compound, symmetry, system, theory, remark, result
(11-20)-oriented HfV3C4 surface, R-3m, d_slab = 7.5 Å, r2SCAN+SOC, doubtful: it includes the strain energy of another functional's geometry, surface energy 3.10 J/m²
ScAl2, P63/mmc, "(10-10) surface, 9.2 Å film", MVS, -, density of states within about 0.2 eV of the Fermi level 0.653 states/eV per atom